Calculated properties

Nb2Mn3Al (P63/mmc) | r²SCAN | mass per unit volume 7.07 g/cm^3 | energy relative to competing phases -16 meV atom⁻¹ | cohesion energy 4.55 eV per atom | density of states at the Fermi level 0.57 per eV per atom
Y4TiF16 (P-1) | r2SCAN+rVV10 | mass per unit volume 4.18 g/cm^3
Ag2InSbO6 (Imma) | r2SCAN+rVV10 | mass per unit volume 7.10 g/cm^3 | energy relative to competing phases 84 meV atom⁻¹ | cohesion energy 3.95 eV per atom | density of states at the Fermi level 0.24 per eV per atom
SmAlSF4 (P-42m) | r2SCAN+rVV10 | mass per unit volume 4.83 g/cm^3 | energy relative to competing phases 81 meV atom⁻¹
SrZnSn2 (P21/m) | r²SCAN | mass per unit volume 5.93 g/cm^3 | cohesion energy 2.91 eV per atom | density of states at the Fermi level 0.228 per eV per atom
Cs4BiCu6SbF22 (Pm) | r2SCAN+U | mass per unit volume 4.85 g/cm^3 | energy relative to competing phases 26 meV atom⁻¹
TiGe2N4 (Imma) | r²SCAN | mass per unit volume 5.77 g/cm^3 | energy relative to competing phases 162 meV atom⁻¹ | cohesion energy 5.03 eV per atom
Al2SnO5 (C2/c) | r2SCAN+rVV10 | mass per unit volume 5.39 g/cm^3 | energy relative to competing phases 31 meV atom⁻¹ | cohesion energy 5.96 eV per atom
Mg2WO5 (P-1), nonmagnetic calculation | r2SCAN+U | mass per unit volume 5.93 g/cm^3; vs experiment: Mg2WO5 (monoclinic): density 5.6 g/cm³
Nb5S8 (P312) | r2SCAN+rVV10 | mass per unit volume 4.98 g/cm^3 | energy relative to competing phases 12 meV atom⁻¹ | cohesion energy 5.83 eV per atom | density of states at the Fermi level 0.28 per eV per atom
SrCaPd2O5 (P-1) | r²SCAN | mass per unit volume 5.30 g/cm^3 | cohesion energy 4.63 eV per atom
BaTh2P2Se2 (I-4) | r2SCAN+rVV10 | mass per unit volume 7.48 g/cm^3 | energy relative to competing phases 162 meV atom⁻¹ | cohesion energy 5.72 eV per atom